DFT results

At the r2SCAN+rVV10 level, Hf₄SbN₄Br₂ (space group R-3m) shows a ΔEf of -1.8 eV/atom.
According to r2SCAN+rVV10, K₂NaTaSe₂S₂ (space group Fmm2) has a ΔEf of -1.3 eV/atom.